Computed values

| Crystal | System | Method | Remark | Free-surface segregation energy from an interstitial site in bulk TiSi2 (negative if bound), solute on the TiSi2 fracture surface [eV] |
|---|---|---|---|---|
| interstitial N at the coincidence interface of C54 TiSi2(001) with N-terminated wurtzite AlN(000-1) | one solute atom per 0.79 nm², matched at 4:9 surface cells, rotated by 0.1°, AlN strained by 2.5% and 1.9%, with a the shortest axis and c the longest | r²SCAN | not checked against measurements; an idealized interface, with no sites tried inside the AlN; on the faces it's nearly two separate defects; the fracture surfaces are metastable; may depend strongly on the coverage; the conductor would break within itself first | -2.65 |